Computed values

We ran PBEsol on a neutral Sb-on-Al antisite (Sb_{Al}) (site 2 of 2) in GaAl3Sb2As2 [Amm2, no. 38] (supercell of 32 atoms) and found that its average nearest-neighbor outward relaxation at the defect site is 0.241 angstrom and its maximum host-atom displacement is 0.317 angstrom.